{"compound": "InTi2C", "space_group": "P6_3/mmc", "system": "-0.75% uniaxial strain along [0001]", "method": "r²SCAN", "remark": "without LO-TO splitting", "highest phonon wavenumber at q = 0 (without LO–TO splitting) [cm-1]": 632}
{"compound": "NiCoLaB2", "space_group": "I-4m2", "method": "HSE06", "remark": "without LO-TO splitting", "highest phonon wavenumber at q = 0 (without LO–TO splitting) [cm-1]": 577}